Calculated properties

Au5CdAl2 [No. 71] by r²SCAN => calculated band gap with SOC 0.00 eV
La2ScPt3Al4 [No. 115] by r²SCAN => calculated band gap with SOC 0.00 eV
Ca2Ni3AgSb4 [No. 115] by r²SCAN => calculated band gap with SOC 0.00 eV
Sc5MgIr6 [Immm] by r²SCAN => calculated band gap with SOC 0.00 eV
TiAuGaAl [No. 47] by r²SCAN => calculated band gap with SOC 0.00 eV
Hf6ON [No. 163] by r²SCAN => calculated band gap with SOC 0.00 eV
MgPd8Sb2 [Immm] by r²SCAN => calculated band gap with SOC 0.00 eV
HfNb2Sn [No. 123] by r²SCAN => calculated band gap with SOC 0.00 eV
Na4LiBi5 [P4/mmm] by r²SCAN+rVV10 => calculated band gap with SOC 0.00 eV
BaSrAg2Bi2 [P-3m1] by r²SCAN+rVV10 => calculated band gap with SOC 0.00 eV
PdSb3Se6 [No. 11] by HSE06 => calculated band gap with SOC 0.00 eV
V12AuAl3 [No. 47] by r²SCAN => calculated band gap with SOC 0.00 eV
ScPt2Zn4 [No. 136] by r²SCAN => calculated band gap with SOC 0.00 eV
IrIn3F [No. 65] by HSE06 => calculated band gap with SOC 0.00 eV
La5InSn2 [No. 140] by r²SCAN => calculated band gap with SOC 0.00 eV
Pt7ZnGe2Bi2 [I4/mmm] by r²SCAN => calculated band gap with SOC 0.00 eV
La2PdPt2 [Immm] by r²SCAN => calculated band gap with SOC 0.00 eV
Ba6Au2NS [P21/c] by r²SCAN+rVV10 => calculated band gap with SOC 0.00 eV
Pt2NiGe [Fmmm] by r²SCAN => calculated band gap with SOC 0.00 eV
LaPtH5 [C2/c] by HSE06 => calculated band gap with SOC 0.00 eV
InAs2Se6 [No. 15] by HSE06 => calculated band gap with SOC 0.00 eV
Pd6PtAu2 [No. 12] by r²SCAN => calculated band gap with SOC 0.00 eV
YCu2Au4 [No. 139] by r²SCAN => calculated band gap with SOC 0.00 eV
Sr2YPt9 [No. 166] by r²SCAN => calculated band gap with SOC 0.00 eV